## MoCrSb4 (Cm), +2.4% biaxial strain in the (001) plane
HISS results
calculated energy band gap: 0.00 eV

## In3Y9O2 (P-3m1), sheared by +3.6% between the [11-20] and [1-100] axes
optB88-vdW results
calculated energy band gap: 0.00 eV

## NiAl2 (Fm-3m), on the lattice of PdAl2
HSEsol results
calculated energy band gap: 0.00 eV

## SnGe5Se5Te (P2/m), external pressure of 2 GPa
DFT-r2SCAN results
calculated energy band gap: 0.00 eV

## AlRu4Nb3 (R-3m), fixed Nb3Ru4In cell
DFT-r2SCAN results
calculated energy band gap: 0.00 eV

## tetragonal barium tungsten oxide, input structure in space group I41/a
OFR2 results
calculated energy band gap: 4.65 eV

## Hg3MgSe3Te (P3m1), +3% equibiaxial strain in (11-20), other strain components zero
HSE12 results
calculated energy band gap: 0.00 eV

## AgYSSe (P21), external pressure of 4 GPa
DFT-HSE06 results
calculated energy band gap: 1.90 eV